Formula	Space group	System	Functional	Remark	Workfunction [eV]	measured
L12 CuAu3(1 1 1) surface	-	4.6-Å-thick slab	PBE	doubtful: the k-mesh, or the interpolation on it, may be too coarse	5.25	-
BaSi	Cmcm	(100) surface, 10.1 Å film	PBE	-	2.76	-
Ti2O3 (dititanium trioxide)	R-3c, no. 167	(0001) slab, 11.5-Å-thick slab	PBEsol+D3(BJ)	-	3.17	Ti2O3 (R-3c): work function = 3.9 eV (single crystal, (10-12) face, UHV cleaved)
MoGe	P6/mmm	(10-10) surface, 15.6 Å film	r2SCAN	-	4.23	-
PdAu	R-3m	(10-10) surface, 4.1 Å film	revPBE	-	5.16	-
BiSbSeTe2	-	zinc atom occupying an antimony lattice site in a sheet, Zn doping level: 25%	HSE06	doubtful	5.62	-
TaVC2	P4/mmm	(110) surface, 6.5 Å film	PBEsol	-	3.73	-
Pt3Cu	Pmmm	(110) surface, 4.5 Å film	PBE	-	5.52	-